{"compound": "La₂Cu₂Ga", "space_group": "#12", "system": "neutral Ga antisite on the Cu site, 35-atom cell, from the pure elements", "method": "WC", "remark": "doubtful: it includes the strain energy of another functional's geometry", "defect formation enthalpy ΔHf [eV]": -0.7}
{"compound": "Cd₂Hg₃S₂Te₃", "space_group": "#160", "system": "(112̄0) surface plane, 8.8 Å film", "method": "DFT-r2SCAN", "average nearest-neighbor distance [angstrom]": 2.631, "slab thickness between the outermost nuclei [angstrom]": 7.731, "smallest interatomic separation [angstrom]": 2.477}
{"compound": "GaO", "space_group": "#71", "method": "HISS", "calculated VBM–CBM gap [eV]": 3.8}
{"compound": "Sr₂Ca₂Mg", "space_group": "#139", "system": "(1 1 0) surface plane, 8.8 Å film", "method": "optB88-vdW", "work function φ [eV]": 2.7}
{"compound": "YAgTe2O8", "space_group": "I-4", "system": "Se substituting for Te (site 1 of 2), 1 in 8", "method": "DFT-HSE06", "substitution energy [eV]": 0.6}
{"compound": "Ga₅N₂P₂Sb", "space_group": "#160", "system": "(112̄0) surface plane, 7.3 Å film", "method": "DFT-HSE06", "calculated direct gap Eg,dir [eV]": 0.639}
{"compound": "SrPtAl3", "space_group": "Fmm2", "method": "DFT (LDA)", "density of states N(E) averaged over approximately EF ± 0.4 eV [states/eV per atom]": 0.476}
{"compound": "SnTiS₂Te₂", "space_group": "#44", "method": "PET-MAD-S 1.6 (machine-learned potential)", "enthalpy of formation [eV per atom]": -0.7}